Computed values

crystal & system & method & remark & E$_{seg}$ at the most stable site vs. the same site type in bulk RuAl (negative if bound) [eV] \\
\hline
S-on-Ru substitutional defect at a CsCl-type RuAl Σ5 (210)[001] symmetric tilt CSL boundary & 0.84 at/nm² of solute & RPBE & not checked against measurements & -1.90 \\